DFT results

r2SCAN+rVV10 run on LaHfSbO6 (P2_1/c, No. 14) finished: magnetic moment = 0.00 Bohr magnetons per atom
r2SCAN+rVV10 run on CrZn3P4 (C2/m, No. 12) finished: magnetic moment = 0.00 Bohr magnetons per atom
HSE06 run on Na3AlSiO4(CO3) (P2_1/m, No. 11) finished: magnetic moment = 0.00 Bohr magnetons per atom
r2SCAN+rVV10 run on InSbTe3 (R3m, No. 160) finished: magnetic moment = 0.00 Bohr magnetons per atom
r2SCAN run on Co5Ti7N6 (P4/mmm, No. 123) finished: magnetic moment = 0.43 Bohr magnetons per atom
r2SCAN run on MnMoN2 (Pbcm, No. 57) finished: magnetic moment = 0.00 Bohr magnetons per atom
r2SCAN run on Ba2ZnZrS5 (Pnma, No. 62) finished: magnetic moment = 0.00 Bohr magnetons per atom
r2SCAN run on Ti2MoMn2AlC4 (P-6m2, No. 187) finished: magnetic moment = 0.00 Bohr magnetons per atom
r2SCAN run on YScMnNiIr (Cc, No. 9) finished: magnetic moment = 0.00 Bohr magnetons per atom
r2SCAN+U+rVV10 run on BiMnF6 (P21/m) (remark: the magnetic order is undecided) finished: magnetic moment = 0.50 Bohr magnetons per atom
r2SCAN+rVV10 run on Cr2Mo2Te5 (P63/mmc) (remark: the magnetic order is undecided) finished: magnetic moment = 0.69 Bohr magnetons per atom
r2SCAN+U+rVV10 run on CaMnAl2O6 (C2/m, No. 12) finished: magnetic moment = 0.00 Bohr magnetons per atom
r2SCAN run on LaCoC (P2_1/c, No. 14) finished: magnetic moment = 0.00 Bohr magnetons per atom
r2SCAN run on WReN2 (P6_3/mmc, No. 194) finished: magnetic moment = 0.00 Bohr magnetons per atom
r2SCAN run on Au2Hf2O5 (P21/c) finished: magnetic moment = 0.00 Bohr magnetons per atom
r2SCAN run on Y2MgPdO5 (P2_1/m, No. 11) finished: magnetic moment = 0.00 Bohr magnetons per atom